DFT results

We ran TASK on r2SCAN geometries on InSb (F-43m) with Y replacing 3.12% of the In atoms (4.5×10²⁰ cm⁻³) (periodic array of neutral dopants, at the undoped r2SCAN+rVV10 lattice, no spin-orbit coupling) (remark: not checked against measurements) and found that its band velocity relative to the undoped band's (corrected for the array's band folding, conduction band, at the level that one electron per dopant would reach) is 0.98, its spectral weight kept by the unfolded band (conduction band, at the level that one electron per dopant would reach) is 93 %, its share of the band on Y (conduction band, at the level that one electron per dopant would reach) is 1.1 % and its share of the band on the replaced atom before doping (conduction band, at the level that one electron per dopant would reach) is 1.5 %.
When the barium-nitrogen pair (Ba_Hf–N_O) in monoclinic HfO2 (in its lowest form at each charge) is calculated with r2SCAN meta-GGA (remark: not checked against measurements), the relaxation volume (charge +3, Fermi level at the valence band top) is 16.7 Å³, the relaxation volume (charge +3, Fermi level at the conduction band bottom) is 19.3 Å³, the slope of the formation energy with tensile biaxial strain in the (001) plane (charge +3, Fermi level at the valence band top) is -316 meV/% and the slope of the formation energy with tensile strain under uniaxial stress along [100] (charge +3, Fermi level at the valence band top) is -25 meV/%.
We ran optB88-vdW//rev-vdW-DF2 on CH2CHN(CH2)CH2* on Al-terminated Ni2Al3(10-11) (remark: the same calculation in rev-vdW-DF2 missed its lab check) and found that its formation energy (against CH4(g), NH3(g) and H2(g)) is 2.78 eV.
We ran optB88-vdW//rev-vdW-DF2 on the reaction Ti(CH3CH(CH3)O)4* → Ti(CH3CH(CH3)O)3(CH3C(CH3)O)* + H* on Si-terminated C54-TiSi2(111) precovered with 4.4 I per nm² (1.82 nm² cell) (remark: the same calculation in rev-vdW-DF2 missed its lab check on clean surfaces' barriers) and found that its activation barrier from the adsorbed reactant is 1.23 eV and its energy of the transition state relative to the gas-phase reactant is 0.19 eV.
When one H2 molecule in amorphous Hf2Si2O5N2 (at one cell's lowest site, centred 2.59 Å from the nearest atom of the undisturbed glass, closest contact H to Hf 2.58 Å) is calculated with r2SCAN on r2SCAN+rVV10 geometries (remark: not checked against measurements; a learned potential made the glass), the solution energy (from the free gas, negative if bound) is -0.17 eV.
When gallium incorporated on the niobium sublattice in tetragonal Nb4N3 (space group I4/mmm) (the lowest of the inequivalent sites) is calculated with RPBE on r2SCAN geometries (remark: not checked against measurements), the solution energy (against bulk Ga and bulk Nb) is 2.53 eV.
When a Zn atom (bonded to 4 O at 1.93 to 2.15 Å) in gallium zinc oxide (amorphous, 1 Ga per 5 Zn) (defect-free, quenched sample 5) is calculated with r2SCAN with semicore states (remark: such values missed their lab check; a learned potential made the glass), the quadrupole coupling C_Q of ⁶⁷Zn is 25.2 MHz.
We ran RPBE on rescaled PBEsol geometries on a kink in a ledge lying along [1-11] on the (110) surface plane of cubic Ta (space group Im-3m) (unreconstructed, from the vicinal (13 11 -4) and (11 7 -2) surfaces with kinks 9.5 and 7.6 Å apart and terraces 9.6 and 9.0 Å wide, mean of its two sorts of kink) (remark: the same calculation in r2SCAN+rVV10 missed its lab check; not converged with the slab's thickness or the k-mesh) and found that its kink formation energy is 98 meV, its mean distance between thermal kinks (estimated at 25 °C for independent kinks) is 6.6 nm, its mean distance between thermal kinks (estimated at 200 °C for independent kinks) is 1.8 nm and its mean distance between thermal kinks (estimated at 400 °C for independent kinks) is 1.0 nm.
We ran r2SCAN meta-GGA on the lanthanum-vacancy pair (La_Hf–V_O) in tetragonal HfSiO4 (space group I4_1/amd) (charge +1, atom: Si with 4 O at 1.60 to 1.75 Å, 2.5 Å from the defect) and found that its Bader charge of Si (ground state) is 3.16 e and its change in the Bader charge of Si (from the perfect crystal) is -0.03 e.
We ran r2SCAN on r2SCAN+rVV10 geometries on a slab model of the antipolar orthorhombic Pbca Hf0.5Zr0.5O2 (210) surface (free-standing, 8 cation layers) (indexed on a 10.0 × 5.2 × 5.1 Å cell, Hf and Zr in alternate planes, with 6 H2O taken up on each face per 73 Å² cell) (remark: not checked against measurements; sensitive to the arrangement of H) and found that its magnitude of the difference between its faces' vacuum levels is 0.16 eV.
We ran rev-vdW-DF2//r2SCAN+rVV10 on the reaction O-H* + Zr(NEtMe)4 → O-Zr(NEtMe)3* + HNEtMe (first ligand exchange) on amorphous InGaZnO4 with 6.9 OH per nm² (1.16 nm² cell) (remark: r2SCAN+rVV10 missed its lab check on barriers; no saddle was found; one patch of a glass that a learned potential made; the barrier from the intact adsorbed state is unknown; the path is probably at a poor site) and found that its overall barrier (largest rise from any state to a later one, desorption included) is 0.07 eV.
We ran r2SCAN meta-GGA on iridium incorporated on the niobium sublattice in cubic NbC (space group Fm-3m) (remark: not checked against measurements) and found that its solution energy (against bulk Ir and bulk Nb) is 4.13 eV.
When a substrate-free layer, 1.06 nm thick, parallel to the (100) plane of cubic TiN (space group Fm-3m) (5 atomic layers, with 5.6 O atoms/nm² adsorbed in an ordered layer on the top face) is calculated with r2SCAN meta-GGA (remark: partly reconstructed from the ideal cut), the relaxed interlayer spacing (layers 1 and 2 from the top) is 2.222 Å, the relaxed interlayer spacing (layers 2 and 3 from the top) is 2.146 Å and the relaxed interlayer spacing (layers 3 and 4 from the top) is 2.136 Å.
We ran RPBE//rev-vdW-DF2 on the reaction Ru(dmpd)* → Ru* + dmpd* on Ru(10-15) precovered with 13.3 O per nm² (1.35 nm² cell, dmpd: 2,4-dimethylpentadienyl) (remark: the surface itself rearranges; the layer rearranges into a higher form than its reference, and a lower one may exist; the search may have missed a lower arrangement of the layer; the clean surface was searched harder than the layer; only an estimate, as no saddle converged; it binds differently on the clean surface; the clean surface's value is doubtful) and found that its energy of the transition state less that on the clean surface, both relative to the gas is 4.02 eV.
When a Si dangling bond (backed by one Ge, one O and one Si) with added OH near the interface of SiO2 on Si0.5Ge0.5(001) strained to Si (0.7 Å into the Si0.5Ge0.5 from interface 2) is calculated with r2SCAN meta-GGA (remark: one site in one model; the site was built around H, so may be tight; a lower structure may be missing; not checked against measurements), the binding energy (positive if bound) relative to a free OH radical (charge 0 before and after) is 4.52 eV, the binding energy (positive if bound) relative to a free OH radical (Fermi level at the VBM of Si0.5Ge0.5) is 4.52 eV, the binding energy (positive if bound) relative to a free OH radical (Fermi level at mid-gap of Si0.5Ge0.5) is 4.52 eV and the binding energy (positive if bound) relative to a free OH radical (Fermi level at the CBM of Si0.5Ge0.5) is 4.52 eV.
We ran HSE06 ΔSCF on r2SCAN geometries on a Ga atom (neighbours O at 1.95, 2.01, 2.01, 2.02 and 2.34 Å; H at 1.54 Å; nearest metal Ga at 2.94 Å; 1.54 Å from the defect) at an O vacancy holding one H (charge -1; as H on metal; the missing O was bonded to 3 Ga; nearest metals Ga at 1.7 Å, Ga at 1.7 Å, Ga at 2.0 Å, Ga at 3.3 Å and Ga at 3.3 Å) in Ga2O3 in the amorphous state (remark: not checked against measurements; a learned potential made the glass; metals trap two of the electrons; without the cell's charged background, about 0.2 eV higher per unit of positive charge) and found that its core-level Ga 2p binding-energy shift (relative to its element's mean in the defect-free film) is -0.67 eV.
We ran LAK with a full core hole on r2SCAN geometries on an O atom (neighbours Ga at 1.87 Å (which has 5 O), Ga at 1.88 Å (4 O), In at 2.14 Å (6 O)) in indium gallium oxide (amorphous, 1 In per 2 Ga) (defect-free, quenched sample 2, 1 eV broadening, energy scale calibrated to ZnO's measured peak) (remark: not checked against measurements; a learned potential made the glass) and found that its peak cross-section of the O K-edge absorption (1st of 3 peaks) is 1.10 Mb, its peak cross-section of the O K-edge absorption (2nd of 3 peaks) is 1.07 Mb and its peak cross-section of the O K-edge absorption (3rd of 3 peaks) is 0.49 Mb.
When CHOH(ads) → HCO(ads) + H(ads) on Si-terminated Mo5Si3(110) is calculated with harmonic transition-state theory on rev-vdW-DF2 (remark: this method missed its lab check on barriers), the log10 of the forward rate constant in s⁻¹ (200 °C) is 6.4, the log10 of the forward rate constant in s⁻¹ (300 °C) is 7.6, the log10 of the forward rate constant in s⁻¹ (400 °C) is 8.4 and the log10 of the backward rate constant in s⁻¹ (300 °C, per site at unit coverages) is 0.3.
We ran HSE06 hybrid DFT on the gallium-nitrogen pair (Ga_Mg–N_O) in MgO (charge +1, spin 1/2, about C2v symmetry, nucleus: N with 1 Ga at 1.99 Å and 5 Mg at 2.17 to 2.22 Å, part of the defect and with the most spin) and found that its principal ¹⁴N hyperfine value (smallest in size) is -21.1 MHz, its principal ¹⁴N hyperfine value (middle in size) is -21.5 MHz, its principal ¹⁴N hyperfine value (largest in size) is 87.1 MHz and its core-polarization part of the isotropic ¹⁴N hyperfine coupling is -35.9 MHz.
When an O atom (bonded to 1 Ga and 2 Zn; 3.77 Å from the defect) at an O vacancy holding one H (charge +1; as H on metal; the missing O was bonded to 4 Zn; nearest metals Zn at 2.0 Å, Zn at 2.0 Å, Zn at 2.9 Å, Zn at 2.9 Å and Zn at 3.3 Å) in amorphous In-Ga-Zn oxide (In:Ga:Zn = 1:3:6) is calculated with LAK on r2SCAN geometries (remark: such values missed their lab check; a learned potential made the glass), the quadrupole coupling C_Q of ¹⁷O is 4.72 MHz.
When an O atom (of a hydroxyl; neighbours Zn at 1.99 Å (which has 4 O), Zn at 2.14 Å (5 O), In at 2.26 Å (5 O); H at 0.989 Å; 0.99 Å from the defect) at interstitial H (charge -1; as a hydroxyl; nearest metals Zn at 2.5 Å, Zn at 2.6 Å, Zn at 2.6 Å, Zn at 2.6 Å and In at 2.7 Å) in amorphous In-Ga-Zn oxide (In:Ga:Zn = 1:1:2) is calculated with r2SCAN ΔSCF (remark: a learned potential made the glass; it may ionize in a larger cell; metals trap two of the electrons, and in HSE06 such forms are almost never as stable as charge +1; includes a lasting rearrangement of the glass; without the cell's charged background, about 0.2 eV higher per unit of positive charge), the core-level O 1s binding-energy shift (relative to its element's mean in the defect-free film) is 0.55 eV.
We ran rev-vdW-DF2 on the reaction cyclo[C(CH2CH3)CH2CH2CH2CH2]* → cyclo[C(CH2CH3)CH2CH2CH2CH]* + H* on Al/Ru-terminated RuAl(110) (remark: not checked against measurements) and found that its reaction energy (each species adsorbed separately) is -0.71 eV.
When chromium incorporated on the nickel sublattice in cubic NiSi2 (space group Fm-3m) is calculated with optB86b-vdW on r2SCAN geometries (remark: not checked against measurements), the solution energy (against bulk Cr and bulk Ni) is 0.69 eV.
We ran optB88-vdW on rev-vdW-DF2 geometries on an ordered monolayer of the carboxylic acid C12H22O2 (R-COOH → RCOO* + ½ H2, R = undec-10-enyl) on bare W(110) (3.54 molecules per nm², 1 per cell) (remark: this kind of calculation missed its lab check; such changes were mostly too negative; noisy by about 0.05 eV; a carboxylate has bent over, and binds through its carbon too) and found that its change in work function on coating is -0.83 eV.
When strontium incorporated on the indium sublattice in cubic InAl3P4 (space group P-43m) (an ordered alloy) is calculated with HSE06 hybrid DFT (remark: not checked against measurements), the zero phonon line (electron capture at charge 0) is 1.77 eV, the relaxation energy (electron capture at charge 0) is 0.27 eV, the mean phonon energy (electron capture at charge 0) is 33 meV, the lower bound on the Huang Rhys factor (electron capture at charge 0) is 8.2, the classical barrier to nonradiative capture (electron capture at charge 0) is 2.10 eV and the emission peak if radiative (electron capture at charge 0) is 1.50 eV.
We ran HSE06 on r2SCAN geometries on an O atom (bonded to 1 Ga and 3 Zn; 3.27 Å from the defect) at interstitial H (charge -1; as H on metal; nearest metals Zn at 1.6 Å, Ga at 2.2 Å, Ga at 2.6 Å, Ga at 3.0 Å and Zn at 3.1 Å) in In-Ga-Zn oxide (amorphous, 1:1:4 metal atomic ratio) (remark: such values missed their lab check; a learned potential made the glass; usually not the lowest form at this charge; includes a lasting rearrangement of the glass) and found that its quadrupole coupling C_Q of ¹⁷O is 4.52 MHz.
We ran r2SCAN+rVV10 on α-quartz SiO2(10-10) with 7.6 vicinal silanols per nm², after adsorbing 1.5 HCl per nm² (1.31 nm² cell) and found that its shift of the vacuum level from the unmodified surface (against the potential deep in the slab) is 0.05 eV.
We ran harmonic transition-state theory on r2SCAN+rVV10//rev-vdW-DF2 on Ni(tmeda)Cl2* + Al(C2H5)3* -> Ni(tmeda)Cl* + Al(C2H5)3Cl* on the Al-terminated (100) surface of NiAl (tmeda: tetramethylethylenediamine) (remark: the same calculation in rev-vdW-DF2 missed its lab check on barriers; the barrier may be far too high, as the path may not begin at the reactant's lowest pose) and found that its log10 of the forward rate constant in s⁻¹ (200 °C, per site at unit coverages) is 3.3, its log10 of the forward rate constant in s⁻¹ (300 °C, per site at unit coverages) is 5.0, its log10 of the forward rate constant in s⁻¹ (400 °C, per site at unit coverages) is 6.2 and its log10 of the backward rate constant in s⁻¹ (300 °C, per site at unit coverages) is 4.0.
When an N atom (bonded to 2 C and Ta) of intact adsorbed Ta(NtBu)(NEt2)3 on bare Mo(110) (coverage 0.65 per nm²) is calculated with PBEsol ΔSCF on r2SCAN+rVV10 geometries (remark: not checked against measurements), the core-level N 1s binding-energy shift (relative to N bonded to 2 C and Ta in gaseous Ta(NtBu)(NEt2)3, after adding the adsorbate-free surface's work function) is -0.17 eV.
We ran PBE0-D3(BJ)//ωB97X-D3(BJ) on the gas-phase ligand exchange Ni(Me-amd)2 + AlH3 → NiH(Me-amd) + AlH2(Me-amd) (Me-amd: N,N'-dimethylacetamidinate) (remark: not checked against measurements; spin-contaminated) and found that its transition-state enthalpy at 298 K (relative to the separated reactants, singlet path, step 1 of 2) is -147.0 kJ/mol.
We ran ωB97M-V/SMD//B3LYP-D4 on the first transition state in the aqueous cleavage of the Ge-Ge bond of Ge(OH)2F-GeH3 (a cluster model of germanium) by HF (3 further explicit waters, etchant at 1 mol/L, associative path; at this point: Ge-F forms and 2 H transfers) and found that its Ge-Ge Wiberg bond order (bond to the leaving group) is 0.92, its intrinsic atomic orbital charge on the central Ge is 1.37 e, its intrinsic atomic orbital charge on the leaving Ge is 0.30 e and its Ge-F Wiberg bond order (forming bond) is 0.24.
We ran PBE0-D3(BJ) on r2SCAN+rVV10 geometries on the reaction Si-OH + CH3OH → Si-OCH3 + H2O of one molecule with one Si-OH bond in amorphous SiO2 with one OH group to six Si (modelled as Si36O75H6) (mean over 3 typical bonds) (remark: barely checked against measurements; the glass is a bond-switching model; probably about 0.2 eV too low, to judge by coupled cluster on molecules; at some sites a higher saddle may lie on the way) and found that its transition-state energy (relative to the free gas and the empty glass) is 1.13 eV.